Simulation summary

Q: What does MS2 give for gallium aluminum phosphide (GaAlP₂) in P3m1 (pressure: 2 GPa)?
A: The lowest optical phonon at the zone centre (negative if imaginary) is 89.22 cm⁻¹.